Calculated properties

According to HSE, a nanosheet of hexagonal molybdenum telluride (MoTe2) [P-6m2, No. 187] (2-layer slab) has an ionization potential (IP) of 5.18 eV. As measured, MoTe2 (P63/mmc) has an ionisation energy of 4.9 eV ((0001) face, photoemission).
According to r²SCAN+rVV10, a (10-11)-oriented surface of trigonal lead manganese chloride (PbMn2Cl6) [P-31m, No. 162] (12.4-Å-thick slab) has an ionization potential (IP) of 6.54 eV.
At the r²SCAN+D3(BJ) level, a nanosheet of rhombohedral SbAt3 [R-3, No. 148] (2-layer slab) shows an ionization potential (IP) of 5.79 eV.
At the LDA level, a nanosheet of rhombohedral Mo4Se7S [R3m, No. 160] (2-layer slab) (remark: doubtful) shows an ionization potential (IP) of 5.21 eV.
According to HSE, a (0 0 1)-oriented surface of orthorhombic thallium iodide (TlI3) [Pnma, No. 62] (4.8-Å-thick slab) has an ionization potential (IP) of 6.68 eV.
According to HSE03, a (1 0 0)-oriented surface of tetragonal lithium barium arsenide (Li2BaAs2) [I4/mmm, No. 139] (9.0-Å-thick slab) has an ionization potential (IP) of 2.89 eV.
At the PBEsol+D3(BJ) level, orthorhombic Zn3S2Se(1 1 0) [Cmc21, No. 36] (7.6-Å-thick slab) shows an ionization potential (IP) of 6.09 eV.
According to GGA-PBEsol, orthorhombic AlIn4P4Sb(0 1 0) [Imm2, No. 44] (8.4-Å-thick slab) has an ionization potential (IP) of 4.65 eV.
According to r²SCAN+D3(BJ), InLiSi2O6 clinopyroxene(0 0 1) (10.1-Å-thick slab) has an ionization potential (IP) of 6.22 eV.
At the HSE level, trigonal CoSrSeO6(11-20) [P312, No. 149] (4.9-Å-thick slab) shows an ionization potential (IP) of 8.16 eV.
At the GGA-PBEsol level, a (10-10)-oriented surface of trigonal sodium thorium fluoride (Na2ThF6) [P321, No. 150] (10.4-Å-thick slab) shows an ionization potential (IP) of 7.91 eV.
According to r²SCAN, monoclinic NaAsS2(0 0 1) [C2/c, No. 15] (5.5-Å-thick slab) has an ionization potential (IP) of 5.42 eV.
According to r²SCAN, a (11-20)-oriented surface of rhombohedral cadmium tin oxide (CdSnO3) [R3c, No. 161] (11.1-Å-thick slab) has an ionization potential (IP) of 6.75 eV.
According to r²SCAN, the (100) surface of Cs4TeHI [I4mm] (8.5 Å film) has an ionization potential (IP) of 2.73 eV.
According to TM, the (100) surface of Na2HgSnSe4 [I-4] (10.1 Å film) has an ionization potential (IP) of 5.39 eV.
At the r²SCAN level, a (1 1 0)-oriented surface of orthorhombic aluminum selenide (Al2Se3) [Imm2, No. 44] (10.9-Å-thick slab) shows an ionization potential (IP) of 6.51 eV.
According to r²SCAN+rVV10, orthorhombic IrSbS(0 1 0) [Pca21, No. 29] (6.0-Å-thick slab) has an ionization potential (IP) of 4.91 eV.
According to LDA, a nanosheet of monoclinic Sb6Se4Te5 [C2/m, No. 12] (2-layer slab) has an ionization potential (IP) of 4.89 eV.
At the TASK level, a (0 0 1)-oriented surface of monoclinic indium gallium aluminum selenide (In2GaAlSe6) [C2/c, No. 15] (10.5-Å-thick slab) shows an ionization potential (IP) of 6.30 eV.
According to GGA-PBEsol, orthorhombic Cd3Mg2Se2Te3(0 1 0) [Imm2, No. 44] (8.9-Å-thick slab) has an ionization potential (IP) of 5.60 eV.
According to vdW-DF3-opt1, monoclinic Rb2TeO2F4(1 1 0) [C2/m, No. 12] (20.7-Å-thick slab) has an ionization potential (IP) of 5.86 eV.
According to HSE, a (0 0 1)-oriented surface of cubic strontium gold phosphide (SrAuP) [P213, No. 198] (6.5-Å-thick slab) has an ionization potential (IP) of 3.79 eV.
According to HSE, a (001) surface slab of bismuth aluminum oxide (BiAlO3) (around 10 Å in thickness, indices relative to the ordered structure's axes, outermost Bi exchanged for Y) has an ionization potential (IP) of 6.50 eV.
According to GGA-PBEsol, a (11-20)-oriented surface of trigonal cadmium gallium hafnium oxide (CdGa2HfO6) [P-3m1, No. 164] (5.1-Å-thick slab) has an ionization potential (IP) of 5.85 eV.